First-principles data

Task: estimate the MACE-MPA-0 (machine-learned potential) result for tetragonal CrPt6Bi (P4/mmm).
Answer: volume 16.6 Å^3/atom

Q: What does PBEsol give for trigonal ordered Sc0.5Ga0.5N (P3m1) (at 3 GPa)?
A: The volume is 12.6 Å^3/atom.

Task: estimate the r2SCAN+rVV10 result for monoclinic MoSn2S2Se4 (C2/m).
Answer: volume 24.0 Å^3/atom

Task: estimate the PBEsol result for triclinic ordered Ca2Sn0.75Ge0.25P2 (P1).
Answer: volume 24.9 Å^3/atom